Within HSE, Sr₂RuO₅ (P2₁/c) is found to have a highest magnetic moment on any atom of 0.90 μB, a volume magnetization μ0M of 0.00 T and an E(lowest non-FM order) − E(FM) of -3 meV per magnetic atom. TiTaFe₄SnGe (P4/mmm) was studied in r²SCAN, where its highest magnetic moment on any atom equals 1.85 μB, its volume magnetization μ0M equals 0.00 T, its Fermi-level spin polarization magnitude equals 0.00 % and its E(lowest non-FM order) − E(FM) equals -110 meV per magnetic atom.